TiNb12Al3 in #47 | DFT (r2SCAN) | mean atomic volume: 17.5 Å³/atom
ordered Ga1.5Al0.5O3 in #2 | hybrid DFT (HSE06) | mean atomic volume: 10.2 Å³/atom
C15 SrAl2 | DFT (r2SCAN) | mean atomic volume: 23.5 Å³/atom
SiPo in R3m | r²SCAN+rVV10 | mean atomic volume: 27.5 Å³/atom